Calculated properties

Hf₃S₂Se₆Zr, neutral vacant hafnium site (Va(Hf)) (site 1 of 3) in a sheet, 36-atom simulation cell by PBEsol (remark: doubtful: the cell, or its vacuum, may be too small for this result) -> workfunction 5.97 eV
Au8InSn2 [C2/m], (100) surface, 7.4 Å film by HSE06 -> workfunction 4.49 eV
hexagonal yttrium copper arsenide Y₂CuAs₂(11-20) surface [No. 194], d_slab = 8.1 Å by HSE06 -> workfunction 3.62 eV
RhPdZnGa [P4mm], (110) surface, 12.9 Å film by PBEsol -> workfunction 4.91 eV
intermetallic Ta₈Zn, (110) surface slab, thickness t ≈ 14 Å by r2SCAN -> workfunction 4.94 eV
tetragonal AsCaFRu(101) surface [No. 129], d_slab = 10.8 Å by r2SCAN -> workfunction 4.14 eV
tetragonal intermetallic Rh₄PtAl₅(110) surface [No. 123], d_slab = 8.3 Å by BEEF-vdW -> workfunction 4.93 eV
CrMnAl2 [P4mm], (110) surface, 6.1 Å film by HSE06 -> workfunction 4.51 eV
IrPd3As8 [R-3], (0001) surface, 6.9 Å film by PBEsol (remark: doubtful: the cells may differ in a second way, such as a distortion that only some of them made, so their differences needn't come from the stated change) -> workfunction 4.81 eV
intermetallic Pt₅Ni₄, (001) surface slab, around 8 Å thick, {210} surface in the parent cubic setting, substitutional Ir on the outermost Ni sites by r2SCAN (remark: doubtful) -> workfunction 5.22 eV
MnP-type PW(010) surface [No. 62], d_slab = 9.7 Å by optB88-vdW -> workfunction 4.77 eV
intermetallic PdCu₄Zn₅, (110) surface slab, thickness t ≈ 8 Å by PBEsol -> workfunction 4.74 eV